First-principles data

## bare MgO(100), reaction Mg* + GaCl3(g) → [1 Ga in Mg's place, with 1 Cl adsorbed]* + MgCl2(g) at a top Mg atom (originally bonded to 5 O), 1.41 nm² cell
rev-vdW-DF2//r²SCAN+rVV10 results
remark: not checked against measurements
reaction energy of the conversion: 0.47 eV

## the aqueous reaction S(O)2(OH)(OOH) + SiH(SiH3)3 → H2SO4 + SiH(SiH3)2(OSiH3), undissociated molecules at 1 mol/L in pure water, no explicit solvent
ωB97M-V/SMD//B3LYP-D4 results
remark: checked against only a few measurements
Gibbs energy of reaction at 25 °C: -500.1 kJ/mol
electronic energy of reaction: -503.6 kJ/mol

## Si(100)-(2×1):H with one H on each dimer atom, etch step (*Si)2(*SiH)SiH + F2(g) → (*Si)2(*SiH)SiF + HF(g) (F2 replacing H), surface unit cell of 1.18 nm²
ωB97M-V//r²SCAN+rVV10 results
remark: not checked against measurements
reaction energy (from the separated reactants to the separated products): -6.72 eV
reaction energy (from the separated reactants to the adsorbed products, before desorption): -7.10 eV
desorption energy of the gaseous product: 0.38 eV

## iPrNH2 adsorbed on hydroxylated α-Al2O3(0001), with 15.3 bridging OH per nm², associative (non-dissociative) adsorption at 0.73 nm⁻²
RPBE-D3//r²SCAN+rVV10 results
remark: not checked against measurements
adsorption energy (negative if bound): -0.66 eV

## Ti-doped polar orthorhombic HfO2 (Pca2₁) with Ti on 6.25% of cation sites, (001) epitaxial film, -3% biaxial strain, alloy modeled by one Hf30Ti2O64 SQS
LDA results
remark: not checked against measurements
mean static permittivity (at fixed strain): 20.6
static permittivity normal to the film (at fixed strain): 21.1
mean optical permittivity: 5.35
static permittivity along the long axis a (at fixed strain): 18.5
static permittivity along b (at fixed strain): 22.1
static permittivity along the polar axis c (at fixed strain): 21.1

## a free-standing (101) film of 8 cation layers cut from polar orthorhombic (Pca21) Hf0.5Zr0.5O2, polar axis c, Hf and Zr in alternate planes, in-plane lattice relaxed, with areas as cut, with 1 × (OH⁻ added on the positive face and H⁺ added on the negative face) per 37 Å² cell
HSE06 on r²SCAN+rVV10 geometries results
remark: this method missed its lab check; sensitive to the arrangement of H; the k-mesh can miss a band edge
ionisation energy (from the bulk band edge, polarization's positive face): 6.91 eV
ionisation energy (from the bulk band edge, polarization's negative face): 6.90 eV

## free-standing rutile (P42/mnm) TiO2(110) slab with 3 cation layers, adsorbate-free
r²SCAN+rVV10 results
remark: the same calculation in HSE06 missed its lab check; the k-mesh can miss a band edge
ionisation energy (from the bulk band edge, mean of both faces): 7.66 eV

## (101) surface of α-cristobalite SiO2 with 4.9 Q³ silanols/nm², band of the C-H stretch of CH bonded to two C and Ru (5 modes per cell) at the reacting site after the step O-H* + RuCp2 → O-Ru(C5H5)* + CpH, 1.6 nm² supercell
r²SCAN+rVV10 results
remark: such values missed their lab check in r2SCAN+rVV10; the product may have lower forms
harmonic wavenumber (intensity-weighted mean): 3210 cm-1
anharmonic wavenumber (Morse estimate): 3084 cm-1
harmonic wavenumber with D in place of H: 2379 cm-1

## in-layer W_int in 2H-WS2 (free-standing monolayer, εxx = εyy = +2%)
HSE06 results
remark: the same atoms are lower as another defect; not checked against measurements
formation energy when neutral (from bcc W): 5.19 eV
formation energy when neutral (W-rich): 5.19 eV
formation energy when neutral (S-rich): 7.89 eV

## gaseous PtBr2, name: platinum dibromide
CCSD(T)//ωB97X-D3(BJ) results
remark: not checked against measurements; a ground state's spin is unsure
adiabatic ionization energy: 10.05 eV

## the reaction IrH(PF3)4(g) + 5/2 (CH3)2NNH2(g) → Ir(s) + 2 HN(CH3)2(g) + 4 PF3(g) + HCN(g) + 2 NH3(g)
r²SCAN+rVV10//rev-vdW-DF2 results
remark: this method missed its lab check, putting depositions too far uphill
electronic reaction energy: 1.48 eV
reaction free energy with each gas at 1 bar (200 °C): -3.09 eV
reaction free energy with each gas at 1 bar (300 °C): -3.97 eV
reaction free energy with each gas at 1 bar (400 °C): -4.84 eV

## ZB gallium(III) arsenide, interstitial carbon atom (C_i), charge 0, spin 1, about Cs symmetry, nucleus: As with 4 Ga at 2.43 to 2.45 Å, 3.48 Å from the atom with the most spin, mean of 4 alike
HSE06 results
remark: the isotropic part lacks core polarization; in a test radical the isotropic part was over 25% off the all-electron value
isotropic ⁷⁵As hyperfine coupling a: 32.1 MHz
axial ⁷⁵As hyperfine coupling b (A∥ = a + 2b): 5.09 MHz